## HCl-induced splitting of YCl2(H2O)-OY(OH)2(H2O) (Y2O3 model cluster) at its Y–O bond under aqueous conditions, pathway with the new ligand coordinating to the metal first, 3 additional explicit waters, preformed etchant complex at 1 mol/L
r2SCAN-D4/SMD//B3LYP-D4 results
remark: this method missed its lab check; includes the metal's uptake of water; the metal may hold too few waters; forms with a further bridge, which can be much lower, were left out
G_rel of the intermediate after coordination of a new non-water ligand to the metal and before bond cleavage (25 °C, reference: separated reactants): -141.3 kJ mol⁻¹
G(TS2) − G(separated reactants) for the Y–O bond-breaking step at 25 °C: -93.9 kJ mol⁻¹
ΔG_PC relative to isolated reactants (T = 25 °C): -104.8 kJ mol⁻¹